Simulation summary

With PET-OMat-S+D3(BJ) (machine-learned potential), we obtain for ordered WS0.5Se1.5 (P3m1) (uniaxial strain ∥ [1-100]: -0.5%) an energy relative to the unstrained cell of 0.284 meV/atom and a uniaxial stress, positive in tension of -0.957 GPa.